With PBE+D3(BJ), we obtain for a 2D sheet of LuScO2Br2 (P4mm) (layer count 1) (remark: doubtful) an E_vac − E_CBM of 3.8 eV. Calculations on the (010) surface of Pb3Sn2S5 (C2/m) (5.8 Å thick film) with DFT (LDA) yield an E_vac − E_CBM of 3.2 eV.